orthorhombic Si2N2O [No. 36], Ni_Si, q = -2, S = 1, approximate C1 symmetry / DD-PBE0 on HSE06 geometries / N↑ − N↓ summed over all N atoms 0.15 electrons / N↑ − N↓ summed over all Ni atoms 1.77 electrons / N↑ − N↓ summed over all O atoms 0.05 electrons / N↑ − N↓ summed over all Si atoms 0.03 electrons
a 6-layer stack of WSe2 in AbA BcB CaC AbA BcB AbA stacking, sites lettered from the bottom, anions in capitals / HSE06-D3(BJ) on r2SCAN+rVV10 geometries (remark: not checked against measurements) / potential step ΔV (upper minus lower vacuum) -138.3 mV / P_2D (out of plane, positive upward) -1.225 pC/m
amorphous SiO2 surface with 4.1 OH groups per nm², band of the symmetric C-H stretch of CH3 bonded to O (the higher in wavenumber of 2 such; one mode per cell) at the reacting site after the step O-H* + O-Hf(OMe)3* → (O)2Hf(OMe)2* + MeOH (earlier: Hf(OMe)4 monomer binds at O-H and loses OMe as MeOH), in-plane cell area of 1.5 nm² / DFT (PBEsol) (remark: one small patch, and a learned potential made the glass; the product may have lower forms) / average length of the stretching bonds 1.105 Å
4H-SiC, Sc_Si–O_C center, 4H polytype, charge -1, Cs symmetry, atom: the defect's O, with 2 Si and 1 Sc as neighbours / DFT (r2SCAN) / largest eigenvalue of the on-site force-constant matrix (all other atoms held fixed) 36.6 eV/Å² / second-largest eigenvalue of the single-atom Hessian (all other atoms frozen) 17.4 eV/Å² / on-site IFC (softest axis, other atoms fixed) 6.46 eV/Å²
hydroxylated monoclinic HfO2(-111), with 2.3 terminal OH and 2.3 bridging OH per nm², reaction O-H* + ZrBr4 → O-ZrBr3* + HBr (first ligand exchange), in-plane supercell area of 1.31 nm² / r2SCAN+rVV10 (remark: not checked against measurements; includes a rearrangement of the surface; other bonds change too) / binding energy of the reactant to the surface (negative if bound) -3.00 eV
H2* → 2 H* on the (110) facet of NiAl, Al/Ni-terminated and precovered with 7.5 I per nm², in-plane cell area 0.94 nm² / harmonic transition-state theory on optB88-vdW//rev-vdW-DF2 (remark: the same calculation in rev-vdW-DF2 missed its lab check on clean surfaces' barriers; getting through the layer probably has a higher barrier) / log10 of the forward rate coefficient in s⁻¹ at 200 °C 3.7 / log10 of the forward rate coefficient in s⁻¹ at 300 °C 4.8 / log10 of the forward rate coefficient in s⁻¹ at 400 °C 5.5 / log10 of the backward rate constant in site⁻¹ s⁻¹ at 300 °C and unit coverages 9.5 / log10 of the reactive sticking coefficient at 300 °C, neglecting site blocking by the layer -7.0
vacuum-separated ZrO2 (110) slab containing 6 cation planes and constructed from the tetragonal structure (space group P42/nmc), top and bottom surfaces each with 1 HCl added per 26 Å², Miller indices of the 3.6 × 3.6 × 5.2 Å cell / HSE06 on r2SCAN+rVV10 geometries (remark: not checked against measurements; it may have no barrier to the lower form; sensitive to the arrangement of H; only metastable; the k-mesh can miss a band edge) / bulk-referenced EA on the higher-vacuum-level side of the slab 2.94 eV / depth of the bulk conduction band minimum below vacuum on the lower-vacuum-level side 2.80 eV
cubic HfN [No. 225], vacancy-mediated Ga diffusion, replacing hafnium, with a hafnium-site vacancy as its partner / RPBE on r2SCAN geometries (remark: not checked against measurements) / solute–vacancy binding energy (positive = attractive) 0.20 eV
CH2CH2I on Cl/Rh(111) at an Cl precoverage of 6.0 atoms/nm², in-plane cell area 1.01 nm² / r2SCAN+rVV10//rev-vdW-DF2 (remark: the same calculation in rev-vdW-DF2 missed its lab check on clean surfaces; the slab's lower magnetic state isn't used) / formation energy referenced to gas-phase CH4, HI and H2 1.17 eV
polar orthorhombic (Pca21) ZrO2 with Nd on 6.25% of the cation sites and compensating vacancies on 1.56% of the O sites, (001) film at +2% biaxial strain, one quasi-random Zr30Nd2O63 cell, uniform polarization reversal with oxygen crossing the cation planes, through Pbcm / DFT (r2SCAN) (remark: the same calculation in r2SCAN+rVV10 missed its lab check; real films switch at far lower fields) / forward-switching intrinsic Ec, from the steepest gradient of the energy–polarization path 14.9 MV/cm / intrinsic switching field from the maximum slope of the energy path, backward 14.6 MV/cm
sapphire (Al2O3), Ca_Al, charge 0, spin 1/2, about C1 symmetry, nucleus: Al with 6 O at 1.84 to 2.00 Å, 1.87 Å from the atom with the most spin / hybrid DFT (HSE06) (remark: the isotropic part lacks core polarization) / ²⁷Al principal hyperfine constant Aii (smallest in magnitude) -9.57 MHz / intermediate-magnitude principal value of the ²⁷Al hyperfine tensor -12.3 MHz / largest-magnitude principal value of the ²⁷Al hyperfine tensor -12.5 MHz
β-ZrF4(100) with one extra ZrF4 unit, added Zr atom (originally bonded to 6 F) carrying 2 HCOO (the surface has 2 F fewer), surface area of 1.54 nm² per cell / r2SCAN+rVV10 / Bader charge on Zr 2.87 e / net Bader charge of all ligands -1.28 e / outward shift of the Zr atom -0.06 Å / minimum bond length of the Zr atom to the surface 2.07 Å / number of bonds still linking the Zr atom to the surface 4
β-Si3N4(0001) functionalized with NH2 at 6.0/nm² and NH at 6.0/nm², band of the symmetric N-H stretch of weakly hydrogen-bonded NH2 bonded to Si (one mode per cell) at the reacting site after the step Ru(chd)(CO)3 → Ru(chd)(CO)2* + CO (chd = 1,3-cyclohexadiene), in-plane cell area of 1.5 nm² / r2SCAN+rVV10 (remark: such values missed their lab check in r2SCAN+rVV10; the product may have lower forms; rough for a hydrogen-bonded group) / Morse estimate of the anharmonic vibrational wave number 3365 1/cm
amorphous In-Zn-O with In:Zn = 1:5, O atom (bonded to 1 In and 3 Zn; 3.67 Å from the defect) at an O vacancy (charge +2; the missing O was bonded to 4 Zn; nearest metals Zn at 1.9 Å, Zn at 1.9 Å, Zn at 2.1 Å, Zn at 2.3 Å and Zn at 3.4 Å) / HSE06 on r2SCAN geometries (remark: such values missed their lab check; a learned potential made the glass; includes a lasting rearrangement of the glass) / oxygen-17 quadrupolar coupling C_Q -2.48 MHz
amorphous indium gallium zinc oxide with an atomic ratio of In:Ga:Zn = 2:1:3, O atom (neighbours Zn at 1.95 Å (which has 4 O), Zn at 2.02 Å (5 O), Zn at 2.11 Å (5 O), In at 2.19 Å (5 O)), quenched structure 2, no defects, broadening of 1 eV, energy axis shifted so the ZnO peak matches experiment / r2SCAN with half a core hole (remark: not checked against measurements; a learned potential made the glass) / O K-edge absorption intensity at the top of peak 1 of 3 (as a cross section) 1.32 Mb / O K-edge absorption cross section at the 2nd of 3 peaks 0.68 Mb / absolute height of the 3rd of 3 oxygen K-edge absorption peaks 0.52 Mb
Si(OH)3–SbH2 cluster model of Sb-doped silicon with its Si–Sb bond cleaved by OH⁻ in aqueous solution, with 3 extra explicit water molecules and 1 M etchant, via an associative route / PBE0-D3(BJ)/SMD//B3LYP-D4 (remark: this method missed its lab check; in ωB97M-V/SMD it lies below a neighboring minimum, so is no barrier from that side) / Gibbs energy at 25 °C of the second transition state, where the silicon–antimony bond breaks, referenced to infinitely separated reactants 4.7 kJ/mol
Si–N bond cleavage by HF2⁻ at SiF2-NH in the SiF2NH(SiH2NH)3 ring (silicon nitride cluster model) in aqueous solution, plus 3 explicit H2O, etchant conc. 1 M, proceeding associatively on a path other than the lowest found / PBE0-D3(BJ)/SMD//B3LYP-D4 (remark: this method missed its lab check; ωB97M-V's Si-N barriers are far below those from measured etch rates) / ΔG‡ at 25 °C (maximum rise in G from the reactants or any prior minimum) 38.4 kJ/mol
ZrSiO4 (amorphous), reaction Zr-O + NH3 → Zr-NH2 + H-O of one molecule with one Zr-O bond, one site chosen for a low-lying TS, d(Zr–O) = 1.98 Å, ∠Zr–O–Zr = 103°, 6 O on the attacked Zr, 2 Zr on the leaving O / r2SCAN+rVV10 (remark: this method missed its lab check on reaction energies; a learned potential made the glass; other bonds change too; the search is unsure in glasses with a metal; the attacked bond doesn't fully break) / reaction energy relative to the gas-phase molecule and the pristine glass (negative = exothermic) -0.43 eV
amorphous indium gallium zinc oxide with an atomic ratio of In:Ga:Zn = 1:1:4, In atom (bonded to 5 O; to 6 O without the defect; 2.41 Å from the defect) at an O vacancy (charge 0; the missing O was bonded to 1 In and 3 Zn; nearest metals Zn at 1.5 Å, Zn at 1.6 Å, Zn at 1.6 Å, In at 2.4 Å and Zn at 3.6 Å) / DFT (r2SCAN) (remark: such values missed their lab check, which had only other elements; a learned potential made the glass) / ¹¹⁵In C_Q -219 MHz / EFG tensor asymmetry 0.80
hexagonal NbN [No. 187], C diffusing interstitially, in its stable configuration C displaces N and occupies its site, in the direction of fastest diffusion, which lies in the (001) plane / RPBE + harmonic transition-state theory on rescaled r2SCAN geometries and vibrations (remark: not checked against measurements; most of the impurity would be trapped at vacancies, so a measured diffusivity would be lower) / log10 of the diffusion coefficient in m²/s at 100 °C -34.2 / log10 of the diffusion coefficient in m²/s at 400 °C -21.8 / log10 of the diffusion coefficient in m²/s at 800 °C -16.0 / Arrhenius activation energy Ea of diffusion at 400 °C 2.07 eV / log10 D0 (D0 in m²/s, T = 400 °C) -6.3
the aqueous cleavage of the Ti-N bond of Ti(OH)3-NHTi(OH)3 (a cluster model of the oxidised surface of a nitride of Ti) by NH2OH (by its O), 3 further explicit waters, etchant at 1 mol/L, a path on which the metal first binds the new group / PBE0-D3(BJ)/SMD//B3LYP-D4 (remark: this method missed its lab check; includes the metal's uptake of water; the metal may hold too few waters; forms with a further bridge, which can be much lower, were left out) / ΔG_TS1 referenced to the separate reactants (Ti–O bond making and H transfer, T = 25 °C) -10.9 kJ/mol / ΔG of the intermediate vs. separated reactants (bond intact, new ligand other than H2O on the metal, 25 °C) -25.7 kJ/mol / Gibbs energy ΔG of the post-reactive complex relative to the reactants at infinite separation (25 °C) -85.3 kJ/mol
reactant complex of the gas-phase ligand exchange SiH(CH3)2(N(CH3)2) + Al(CH3)3 → Si(CH3)3(N(CH3)2) + AlH(CH3)2, multiplicity = 1 / PBE0-D3(BJ)//ωB97X-D3(BJ) (remark: not checked against measurements) / 298 K enthalpy referenced to the isolated reactants -95.8 kJ/mol
wurtzite GaN [P63mc], interstitial Mo, charge +1, spin 1/2, about C3v symmetry, nucleus: Ga with 4 N at 1.92 to 2.00 Å and 1 Mo at 2.69 Å, 2.69 Å from the atom with the most spin, mean of 3 alike / DD-PBE0 on HSE06 geometries / net spin within the atom's Voronoi cell 0.005 electrons
Si, S_Si–N_Si center, most stable configuration of each charge state / DFT (r2SCAN) / donor level (+/0) above Ev 0.71 eV / pressure coefficient of ε(+1/0) − EV -10 meV/GPa / d[EC − ε(+1/0)]/dP -8 meV/GPa
amorphous In-Zn-O with In:Zn = 2:1, In atom (with a share of the trapped electrons; neighbours O at 2.20, 2.20, 2.25 and 2.30 Å; nearest metal Zn at 2.60 Å; 1.84 Å from the defect) at an O vacancy (charge 0; the missing O was bonded to 1 In and 2 Zn; nearest metals Zn at 1.7 Å, In at 1.8 Å, Zn at 2.4 Å, In at 3.5 Å and In at 3.5 Å) / LAK on r2SCAN geometries (remark: such values missed their lab check, which had only other elements; a learned potential made the glass; includes a lasting rearrangement of the glass) / ¹¹⁵In C_Q -256 MHz / EFG tensor asymmetry 0.73
hexagonal TaN [No. 189], Mo diffusing interstitially / DFT (r2SCAN) (remark: not checked against measurements; a lower path may be missing) / migration barrier within the (001) plane 1.96 eV / upper bound on the barrier to 3D long-range migration, Em 2.30 eV
anatase TiO2 [I41/amd], vacancy of Ti, net spin 2 μB at charge 0 and 1 μB at charge -1, in a metastable form at charge 0 / DFT (r2SCAN) (remark: one charge is never the lowest (negative U); one vibration describes it poorly; the host also self-traps holes; from an extrapolated curve; such barriers missed their lab check, and real ones can be far lower) / classical hole trapping barrier from configuration-coordinate potential energy curves, defect charge -1 before capture 0.12 eV / Marcus-theory energy barrier to hole capture, initial charge -1 0.14 eV
bare (100) surface of MgO, ordered monolayer of the phosphonic acid C12H27O3P (R-PO(OH)2 → RPO3H* + H*, R = dodecyl, H* on a surface anion), Γ = 3.25 molecules nm⁻², 2/cell / BEEF-vdW on rev-vdW-DF2 geometries (remark: not checked against measurements) / reaction energy per molecule relative to the uncoated surface and gas-phase molecules (negative = favorable) -2.70 eV
amorphous In-Zn-O with In:Zn = 1:2, Zn atom (bonded to 4 O; to 5 O without the defect; 2.87 Å from the defect) at an O vacancy with one H 2.9 Å away (charge -1; as H on metal; the missing O was bonded to 1 In and 3 Zn; the metals nearest to the vacant site are Zn at 1.5 Å, Zn at 1.6 Å, Zn at 1.9 Å, In at 2.7 Å and In at 2.9 Å) / LAK on r2SCAN geometries (remark: such values missed their lab check; a learned potential made the glass; metals trap two of the electrons, and in HSE06 such forms are almost never as stable as charge +1) / electric quadrupole interaction constant C_Q(⁶⁷Zn) -18.8 MHz
gas-phase reaction TiCpF3 → TiCpF2 + F / a collision-limit estimate on CCSD(T)//PBE0-D3(BJ) (remark: not checked against measurements) / log10(k∞,max/s⁻¹) at 200 °C -39.6 / log10(k∞,max/s⁻¹) at 300 °C -29.6 / log10(k∞,max/s⁻¹) at 400 °C -22.7
polar orthorhombic HfO2 (space group 29) with cation-site Eu at 12.5% and compensating O vacancies on 3.12% of the O sublattice, zero pressure, single Hf28Eu4O62 SQS realization, lowest switching path found with all atoms free to move independently, 32 f.u. / r2SCAN+rVV10 (remark: not checked against measurements) / polarization switching barrier 47.8 meV per formula unit
Ge-H bond oxidation by H2O2 with HF in aqueous solution, Ge(GeH3)3-H cluster model of germanium, +3 explicit H2O, [preassociated etchant] = 1 M, one-step oxidation / r2SCAN-D4/SMD//B3LYP-D4 (remark: this method missed its lab check) / free energy of the pre-reaction complex with respect to the isolated reactants at 25 °C 23.6 kJ/mol / transition-state Gibbs free energy relative to separated reactants, Ge-O and H-O formation, Ge-H and O-O cleavage and H transfer at 25 °C 74.0 kJ/mol / Gibbs energy ΔG of the post-reactive complex relative to the reactants at infinite separation (25 °C) -339.2 kJ/mol